Simulation summary

OH-terminated α-cristobalite SiO₂(101) with 4.9 single Si-OH groups per nm², band of the antisymmetric C-H stretch of CH3 bonded to N (the higher in wavenumber of 2 such; 2 modes per cell) at the reacting site before the step O-Hf(C5H5)(NMe2)(OH)* + H2O → O-Hf(C5H5)(OH)2* + HNMe2 (earlier: HfCp(NMe2)3 binds at O-H and loses NMe2 as HNMe2, then H2O replaces the grafted group's NMe2 with OH, releasing HNMe2), 1.6 nm² cell | rev-vdW-DF2 (remark: not checked against measurements) | IR intensity per cell with the field normal to the surface: 1.9 km/mol